Calculations on the (110) surface of ScFeIrRh in F-43m (4.4 Å film) with BEEF-vdW yield a mean density of states in a window of roughly ±0.2 eV centred on E_F of 1.002 states/eV per atom, a spin polarization P close to the Fermi level of -9.17 % and a max. atomic spin moment m_s of 2.882 μB.
With DFT-PBEsol, we obtain for YZrGe(100) in I4/mmm (8.2 Å thin film) a mean density of states in a window of roughly ±0.2 eV centred on E_F of 1.238 states/eV per atom.
With DFT-PBEsol, we obtain for Sr3Al2Sn2(100) in Immm (8.9 Å thin film) a mean density of states in a window of roughly ±0.2 eV centred on E_F of 0.776 states/eV per atom.
With DFT (r2SCAN), we obtain for Ga2SbS4(100) in I4/m (7.2 Å thin film) a mean density of states in a window of roughly ±0.2 eV centred on E_F of 0.694 states/eV per atom.
Calculations on Ag2Al in Cm with DFT (r2SCAN) yield a mean density of states in a window of roughly ±0.2 eV centred on E_F of 0.246 states/eV per atom.
Calculations on FePt2Ni8(100) in C2/m (18.5 Å thin film) with hybrid DFT (HSE06) (remark: doubtful: the cells may be in different spin or electronic states, so their differences needn't come from the stated change) yield a mean density of states in a window of roughly ±0.2 eV centred on E_F of 0.252 states/eV per atom, a spin polarization P close to the Fermi level of -10.42 % and a max. atomic spin moment m_s of 3.451 μB.
Calculations on the (110) surface of TiSnS3Se in Imm2 (5.0 Å film) with optB88-vdW yield a mean density of states in a window of roughly ±0.2 eV centred on E_F of 0.260 states/eV per atom.
Calculations on a slab cut parallel to the (100) plane of Fe2Pd3Ni (~12 Å thick ({112} of the parent tetragonal lattice), outermost Fe replaced by Co) with DFT (r2SCAN) (remark: doubtful: the cell isn't fully relaxed) yield a mean density of states in a window of roughly ±0.2 eV centred on E_F of 0.632 states/eV per atom, a spin polarization P close to the Fermi level of -64.81 % and a max. atomic spin moment m_s of 3.444 μB.
With SG4, we obtain for Ca6ZnAl in I4/mmm a mean density of states in a window of roughly ±0.2 eV centred on E_F of 0.829 states/eV per atom.
Calculations on La2YNi2B2N3(100) in I4/mmm (5.5 Å thin film) with r2SCAN+rVV10 (remark: doubtful) yield a mean density of states in a window of roughly ±0.2 eV centred on E_F of 0.478 states/eV per atom.
With MS-B86bl, we obtain for CuAl3(11-20) in R-3m (5.6 Å thin film) (remark: doubtful) a mean density of states in a window of roughly ±0.2 eV centred on E_F of 0.319 states/eV per atom.
With DFT-PBEsol, we obtain for Sr6Pt2Au(11-20) in P-31m (11.1 Å thin film) (remark: doubtful) a mean density of states in a window of roughly ±0.2 eV centred on E_F of 0.547 states/eV per atom.
With DFT-PBEsol, we obtain for ZrAgZn2(110) in Fm-3m (6.8 Å thin film) a mean density of states in a window of roughly ±0.2 eV centred on E_F of 0.639 states/eV per atom.
With hybrid DFT (HSE06), we obtain for the (100) surface of RuO2 in C2/m (20.7 Å film) a mean density of states in a window of roughly ±0.2 eV centred on E_F of 0.289 states/eV per atom.
With DFT (r2SCAN), we obtain for WTiSiC3(11-20) in P3m1 (7.9 Å thin film) a mean density of states in a window of roughly ±0.2 eV centred on E_F of 0.296 states/eV per atom.
With DFT (LDA), we obtain for Y2PtAl in P4/mmm a mean density of states in a window of roughly ±0.2 eV centred on E_F of 0.417 states/eV per atom and a Fermi-surface average of v_F of 4.749 10⁵ m/s.
Calculations on EuAgSeF(101) in P4/nmm (11.1 Å thin film) with DFT (r2SCAN) yield a mean density of states in a window of roughly ±0.2 eV centred on E_F of 1.669 states/eV per atom, a spin polarization P close to the Fermi level of 98.75 % and a max. atomic spin moment m_s of 6.554 μB.
With DFT (r2SCAN), we obtain for SrLaCo in Cmcm a mean density of states in a window of roughly ±0.2 eV centred on E_F of 1.066 states/eV per atom.
With r2SCAN+D3(BJ)+SOC, we obtain for ordered Hf0.5Ti1.5BiP(11-20) in P3m1 (9.2 Å thin film) a mean density of states in a window of roughly ±0.2 eV centred on E_F of 0.510 states/eV per atom.
With hybrid DFT (HSE06), we obtain for InTeS2 in R-3m a mean density of states in a window of roughly ±0.2 eV centred on E_F of 0.297 states/eV per atom and a Fermi-surface average of v_F of 6.113 10⁵ m/s.
With SG4, we obtain for L10 PtHg a mean density of states in a window of roughly ±0.2 eV centred on E_F of 0.274 states/eV per atom and a Fermi-surface average of v_F of 10.28 10⁵ m/s.
Calculations on UBC in Cmcm with TM yield a mean density of states in a window of roughly ±0.2 eV centred on E_F of 1.151 states/eV per atom.
Calculations on IrRh2In4(10-11) in R-3m (11.5 Å thin film) with hybrid DFT (HSE06) yield a mean density of states in a window of roughly ±0.2 eV centred on E_F of 0.472 states/eV per atom.
With hybrid DFT (HSE06), we obtain for the (110) surface of Sc5As4S in I4/m (12.0 Å film) a mean density of states in a window of roughly ±0.2 eV centred on E_F of 0.179 states/eV per atom.